DFT results

r2SCAN+U predicts that the (100) surface of TiV2O4 (space group Fd-3m) has an adsorption energy of CO on a metal or metalloid ion of -1.31 eV. r2SCAN+U gives monoclinic Ca₂TiWO₆ (space group P2₁/c, No. 14) a volume of 11.6 Å³ per atom.